Calculated properties

formula & space group & system & functional & enthalpy of formation [eV/atom] \\
\hline
ScMoO$_{2}$ & P$\bar{1}$, No. 2 & - & r2SCAN meta-GGA & -2.71 \\
Zn$_{2}$TeSe & P$\bar{4}$m2, No. 115 & - & r2SCAN+rVV10 & -0.65 \\
MgPdC & Pmmn, No. 59 & - & r2SCAN meta-GGA & -0.13 \\
RuPoBr$_{6}$ & Cm, No. 8 & spin-paired calculation & r2SCAN+rVV10 & -0.39 \\